Simulation summary

Task: estimate the r2SCAN result for Sc2TiSnO7 (Cm) (remark: doubtful).
Answer: directional harmonic mean hole mass ⟨1/mh*⟩⁻¹ 2.290 m_e

Task: estimate the TASK result for Be1 H1 P1 Sr1 (P3m1).
Answer: directional harmonic mean hole mass ⟨1/mh*⟩⁻¹ 0.940 m_e

Task: estimate the mBEEF result for Al1 Cu1 Ir1 Ta1 (F-43m) (remark: doubtful: the gap is so narrow that the bands may be inverted).
Answer: directional harmonic mean hole mass ⟨1/mh*⟩⁻¹ 0.789 m_e

Task: estimate the rVV10 result for LaInSe2 (R3m).
Answer: directional harmonic mean hole mass ⟨1/mh*⟩⁻¹ 0.321 m_e